We ran r²SCAN with spin-orbit coupling on defect chalcopyrite CdIn2Te4 in I-4 and found that its r2SCAN-calculated Rashba SOC parameter α of the VB edge is 0.20 eV Å and its ΔE_valley (VBM, r2SCAN) is 0.000 meV.
When Pb3InS3Br in P3m1 is calculated with r²SCAN with spin-orbit coupling, the r2SCAN-calculated Rashba SOC parameter α of the VB edge is 0.64 eV Å and the ΔE_valley (VBM, r2SCAN) is 0.000 meV.
We ran r²SCAN with spin-orbit coupling on TlSbSe2 in R3m and found that its r2SCAN-calculated Rashba SOC parameter α of the VB edge is 1.13 eV Å and its ΔE_valley (VBM, r2SCAN) is 0.000 meV.
We ran r²SCAN with spin-orbit coupling on Pb2InS2I in P3m1 and found that its r2SCAN-calculated Rashba SOC parameter α of the VB edge is 0.98 eV Å and its ΔE_valley (VBM, r2SCAN) is 0.000 meV.
We ran r²SCAN with spin-orbit coupling on CaGaSiH in P3m1 and found that its r2SCAN-calculated Rashba SOC parameter α of the VB edge is 0.06 eV Å and its ΔE_valley (VBM, r2SCAN) is 0.000 meV.